Within vdW-DF3-opt2, Ta$_2$Te in P4/nmm is found to have an exfoliation energy per unit area of 32.3 meV/Å².
Within HSE, In$_3$TaO$_7$ in P-1 is found to have an enthalpy of formation of -1.97 eV atom⁻¹.